formula  space group  case  method  result
triclinic O₆ReV  P1, #1  -  r²SCAN+rVV10  bulk modulus K 62 GPa
TlSe-type thallium indium disulfide  -  -  r²SCAN+rVV10  crystal density 6.29 g cm⁻³; E_hull (compound itself excluded from the hull) 31 meV/atom; cohesive energy (E_coh) 3.47 eV atom⁻¹
HfTaFe4  F-43m  j: 0.7, double counting: fixed, kelvin: 600  PBEsol+DMFT at 600 K with J = 0.7 eV and a fixed double counting  minimum of the magnetic-ion character at the VBM and at the CBM (DMFT, 0 if gapless or if the gap is set by a wide band) 0.0 %
orthorhombic Ba₂Bi₂Zn  Ibam, #72  -  DFT (PBE)  crystal density 6.53 g cm⁻³; E_hull (compound itself excluded from the hull) -37 meV/atom; cohesive energy (E_coh) 2.76 eV atom⁻¹
orthorhombic F₃KLi₂O₃W  Immm, #71  -  r²SCAN+rVV10  formation energy per atom -2.81 eV atom⁻¹
Li2FeO3  Cmc21  -  r2SCAN meta-GGA  formation energy per atom -1.77 eV atom⁻¹
tetragonal Pd₈W  I4/mmm, #139  -  DFT (PBE)  crystal density 12.54 g cm⁻³; E_hull (compound itself excluded from the hull) -69 meV/atom; cohesive energy (E_coh) 4.36 eV atom⁻¹; total DOS at the Fermi energy 0.75 per eV per atom
tetragonal CoI₄Tl₂  I-42m, #121  -  r2SCAN meta-GGA  formation energy per atom -0.55 eV atom⁻¹